Formula, Symmetry, Case, Functional, Result
magnesium selenite (MgSeO3), No. 62, "(100) surface, film thickness 5.9 Å", r²SCAN, mean distance to the nearest neighbour 1.785 Å; distance between the film's outermost nuclei 4.889 Å; shortest distance between two atoms 1.710 Å
W2NbS5Te, No. 8, "isolated sheet, layer count 2", r2SCAN+D3(BJ), mean distance to the nearest neighbour 2.445 Å; height between the outermost atoms 9.871 Å; mean spacing of the layers 6.339 Å
AlAu8Pd2, No. 12, "(100) surface, film thickness 6.9 Å", r²SCAN, mean distance to the nearest neighbour 2.691 Å; distance between the film's outermost nuclei 5.566 Å; shortest distance between two atoms 2.617 Å
Ga4Ba3Si2, No. 12, "(110) surface, film thickness 16.2 Å", r²SCAN, mean distance to the nearest neighbour 2.763 Å; distance between the film's outermost nuclei 15.24 Å; shortest distance between two atoms 2.312 Å
Ca8PN4, No. 216, "(001) surface, film thickness 15.7 Å", PBEsol, mean distance to the nearest neighbour 2.403 Å; distance between the film's outermost nuclei 13.46 Å; shortest distance between two atoms 2.335 Å
SrMg4, I4/m, "(001) surface, 10.6 Å film", PBEsol, mean distance to the nearest neighbour 3.014 Å; distance between the film's outermost nuclei 8.536 Å; shortest distance between two atoms 2.885 Å
Co3Fe4, No. 139, "(100) surface, film thickness 7.0 Å", r²SCAN, mean distance to the nearest neighbour 2.398 Å; distance between the film's outermost nuclei 5.678 Å; shortest distance between two atoms 2.368 Å
NbTiGe2Si2, No. 5, "(100) surface, film thickness 6.4 Å", r²SCAN, mean distance to the nearest neighbour 2.569 Å; distance between the film's outermost nuclei 4.685 Å; shortest distance between two atoms 2.514 Å